Computed values

compound; symmetry; method; calculated onset energy in excess of the band gap E_g [eV]; absorption threshold for vertical transitions at α = 10 μm⁻¹ [eV]; optical absorption coefficient for vertical transitions at a wavelength of 589 nm [per μm]; photovoltaic efficiency limit of a 0.5 μm film from direct optical transitions [%]
Bi₂Cs₂InRb; Ibam; r2SCAN+rVV10 shifted to the HSE06 gap; 0.25; 1.61; 20; 21.1
MgAsSe3; R-3; r2SCAN+rVV10 shifted to the HSE06 gap; 0.27; 2.71; 0.00; 10.7